Simulation summary

| Formula | Case | Method | Remark | Adiabatic electron affinity (AEA) [eV] |
|---|---|---|---|---|
| gaseous HfCl2(acac) | name: (acetylacetonato)dichlorohafnium | ωB97M-V//ωB97X-D3(BJ) | not checked against measurements; a ground state's spin is unsure | 0.77 |